orthorhombic PbHfO3 (lead hafnate) [Pbam, no. 55] | DD-r²SCANH with spin-orbit coupling | excess of the least direct gap over the band gap by DD-r2SCANH 0.00 eV
rhombohedral KPt2Se3 [R-3m, no. 166] | HSE06 | computed least direct gap 1.62 eV